DFT results

| crystal | theory | remark | ΔE_rxn (species adsorbed separately) [eV] |
|---|---|---|---|
| dissociation of adsorbed CH2CC into adsorbed CHCC and H on the Al/Rh-terminated RhAl(110) surface | r2SCAN+rVV10//rev-vdW-DF2 | not checked against measurements | 0.34 |